Calculated properties

Q: What does HSE06-D3(BJ)//r2SCAN+rVV10 give for gaseous GaFBr2 (remark: only r2SCAN+rVV10 has a lab check's verdict)?
A: The E_dim per dimer (negative = bound) is -1.55 eV.

Task: estimate the rev-vdW-DF2//r2SCAN+rVV10 result for gaseous InF(OCH3)2 (remark: only r2SCAN+rVV10 has a lab check's verdict).
Answer: E_dim per dimer (negative = bound) -2.03 eV

Q: What does r2SCAN+rVV10 give for gaseous AlCl3?
A: The E_dim per dimer (negative = bound) is -1.44 eV.